ZrV2 in P6/mmm / PBEsol / ΔH_f 0.35 eV atom⁻¹